DFT results

magnesium gallium selenide (space group #111) by PBEsol -> C$_{33}$ 50.48 GPa, C$_{44}$ 21.86 GPa, Poisson's ratio ν$_{H}$ in the Hill approximation 0.293, longitudinal sound velocity v$_{l}$ (polycrystalline) 3.808 km/s, speed of sound (shear waves, polycrystal) 2.059 km/s, Debye characteristic temperature from elastic data 234.4 K
Zn$_{2}$Pt$_{3}$W (space group #123) by HSE06 -> C$_{33}$ 291.8 GPa, C$_{44}$ 92.12 GPa, Poisson's ratio ν$_{H}$ in the Hill approximation 0.300, longitudinal sound velocity v$_{l}$ (polycrystalline) 4.425 km/s, speed of sound (shear waves, polycrystal) 2.364 km/s, Debye characteristic temperature from elastic data 321.5 K